First-principles data

gaseous InMe2(AsH3) (name: (arsine)dimethylindium) was studied in ωB97X-D3(BJ), where its charge on the In atom from Hirshfeld population analysis (HPA) equals 0.24 e, its stockholder (Hirshfeld) charge on each methyl ligand equals -0.21 e, its Hirshfeld charge on the arsine ligand equals 0.18 e, its unpaired spin population on indium from Hirshfeld analysis equals 0.70, its Hirshfeld spin population per CH3 ligand equals 0.11 and its Hirshfeld spin population on the arsine ligand equals 0.08.
gaseous In(tBu)3⁺ (doublet, cation of: tris(tert-butyl)indium) was studied in ωB97X-D3(BJ), where its charge on the In atom from Hirshfeld population analysis (HPA) equals 0.62 e, its least positive Hirshfeld charge on one tert-butyl ligand equals 0.04 e, its most positive Hirshfeld charge on one tert-butyl ligand equals 0.30 e, its unpaired spin population on indium from Hirshfeld analysis equals 0.11, its lowest Hirshfeld spin population on one tert-butyl ligand equals 0.05 and its highest Hirshfeld spin population on one tert-butyl ligand equals 0.78.
Within ωB97X-D3(BJ), gaseous InCl2(OPh) (name: dichloro(phenoxo)indium) is found to have a charge on the In atom from Hirshfeld population analysis (HPA) of 0.73 e, a Hirshfeld net atomic charge on each chlorine of -0.22 e and a Hirshfeld charge on the phenoxo ligand of -0.28 e.
Within ωB97X-D3(BJ), gaseous InCl3(PH3)⁺ (doublet, in loosely held pieces, cation of: trichloro(phosphine)indium) (remark: DFT may falsely share the charge between the ion's pieces) is found to have a charge on the In atom from Hirshfeld population analysis (HPA) of 0.75 e, a minimum Hirshfeld atomic charge q(Cl) of -0.15 e, a most positive Hirshfeld charge on a single Cl atom of -0.07 e, an unpaired spin population on indium from Hirshfeld analysis of 0.01, a least positive Hirshfeld spin population of any chlorine atom of 0.00 and a highest Cl Hirshfeld spin population of 0.26.
gaseous InHI (name: hydridoiodoindium) was studied in ωB97X-D3(BJ), where its charge on the In atom from Hirshfeld population analysis (HPA) equals 0.34 e, its charge on the H atom from Hirshfeld population analysis (HPA) equals -0.12 e, its charge on the I atom from Hirshfeld population analysis (HPA) equals -0.22 e, its unpaired spin population on indium from Hirshfeld analysis equals 0.67, its unpaired spin population on hydrogen from Hirshfeld analysis equals 0.18 and its unpaired spin population on iodine from Hirshfeld analysis equals 0.15.
Within ωB97X-D3(BJ), gaseous InI⁺ (doublet, cation of: indium monoiodide) (remark: the ion may have a lower form) is found to have a charge on the In atom from Hirshfeld population analysis (HPA) of 0.83 e, a charge on the I atom from Hirshfeld population analysis (HPA) of 0.17 e, an unpaired spin population on indium from Hirshfeld analysis of 0.54 and an unpaired spin population on iodine from Hirshfeld analysis of 0.46.
Within ωB97X-D3(BJ), gaseous InCl2(dmae) (name: dichloro(2-dimethylaminoethoxo)indium) is found to have a charge on the In atom from Hirshfeld population analysis (HPA) of 0.59 e, a Hirshfeld net atomic charge on each chlorine of -0.28 e and a Hirshfeld charge on the 2-dimethylaminoethoxo ligand of -0.02 e.
Within ωB97X-D3(BJ), gaseous InBr3(thf)⁻ (doublet, anion of: tribromo(tetrahydrofuran)indium) is found to have a charge on the In atom from Hirshfeld population analysis (HPA) of 0.26 e, a minimum Hirshfeld atomic charge q(Br) of -0.41 e, a most positive Hirshfeld charge on a single Br atom of -0.40 e, a Hirshfeld charge on the tetrahydrofuran ligand of -0.02 e, an unpaired spin population on indium from Hirshfeld analysis of 0.53 and a least positive Hirshfeld spin population of any bromine atom of 0.15.
gaseous In(SiH3) (name: (silyl)indium) was studied in ωB97X-D3(BJ), where its charge on the In atom from Hirshfeld population analysis (HPA) equals 0.24 e and its net Hirshfeld charge of the SiH3 fragment equals -0.24 e.
Within ωB97X-D3(BJ), gaseous InBr⁻ (doublet, anion of: indium monobromide) is found to have a charge on the In atom from Hirshfeld population analysis (HPA) of -0.47 e, a charge on the Br atom from Hirshfeld population analysis (HPA) of -0.54 e, an unpaired spin population on indium from Hirshfeld analysis of 0.95 and an unpaired spin population on bromine from Hirshfeld analysis of 0.05.
gaseous In(allyl)⁺ (doublet, cation of: (allyl)indium) was studied in ωB97X-D3(BJ), where its charge on the In atom from Hirshfeld population analysis (HPA) equals 0.71 e, its sum of Hirshfeld atomic charges over the allyl ligand equals 0.29 e, its unpaired spin population on indium from Hirshfeld analysis equals 0.10 and its Hirshfeld spin population on the allyl ligand equals 0.90.
Within ωB97X-D3(BJ), gaseous InCl(OEt)⁻ (singlet, anion of: chloro(ethoxo)indium) is found to have a charge on the In atom from Hirshfeld population analysis (HPA) of 0.04 e, a charge on the Cl atom from Hirshfeld population analysis (HPA) of -0.50 e and a Hirshfeld fragment charge of the ethoxido ligand of -0.55 e.
gaseous InF(OH)⁻ (singlet, anion of: fluoro(hydroxo)indium) was studied in ωB97X-D3(BJ), where its charge on the In atom from Hirshfeld population analysis (HPA) equals -0.02 e, its charge on the F atom from Hirshfeld population analysis (HPA) equals -0.51 e and its Hirshfeld charge on the OH ligand equals -0.47 e.
Within ωB97X-D3(BJ), gaseous InCl(NH2)2⁺ (doublet, cation of: diamidochloroindium) is found to have a charge on the In atom from Hirshfeld population analysis (HPA) of 0.86 e, a charge on the Cl atom from Hirshfeld population analysis (HPA) of -0.13 e, a minimum q$_{Hirshfeld}$ among the NH₂ ligands of -0.07 e, a maximum Hirshfeld charge among the amido ligands of 0.34 e, an unpaired spin population on indium from Hirshfeld analysis of 0.03 and an unpaired spin population on chlorine from Hirshfeld analysis of 0.00.
gaseous InCl(OMe)⁺ (singlet, cation of: chloro(methoxo)indium) was studied in ωB97X-D3(BJ), where its charge on the In atom from Hirshfeld population analysis (HPA) equals 1.08 e, its charge on the Cl atom from Hirshfeld population analysis (HPA) equals -0.03 e and its methoxo ligand charge (Hirshfeld) equals -0.06 e.
Within ωB97X-D3(BJ), gaseous InH3(OH2)⁻ (doublet, in loosely held pieces, anion of: aquatrihydridoindium) is found to have a charge on the In atom from Hirshfeld population analysis (HPA) of -0.21 e and an unpaired spin population on indium from Hirshfeld analysis of 0.83.